Calculated properties

According to HSE06, tetragonal AuKS₂ (P4/mbm) has a calculated minimum direct band gap of 2.36 eV.